| Compound | Symmetry | System | Theory | Result |
|---|---|---|---|---|
| orthorhombic HgMg₃Se₄ | Pmn2₁, No. 31 | - | HSE06 | lattice constant a 8.507 Å; lattice constant b 7.368 Å; lattice constant c 6.919 Å |
| rhombohedral In₄P₃Sb | R3m, No. 160 | - | r²SCAN | lattice constant a 4.286 Å; lattice constant c 42.19 Å |
| Fe2Pt2Pd5 | C2/m | (100) surface, 8.2 Å film | HSE06 | density of states within about 0.2 eV of the Fermi level 0.435 states/eV per atom; spin polarisation near the Fermi level -56.98 %; largest spin moment on one atom 3.797 μB |
| monoclinic Ca₅As₄P₄(010) slab | C2/m, No. 12 | 6.0 Å film | LDA | ionization potential 3.53 eV |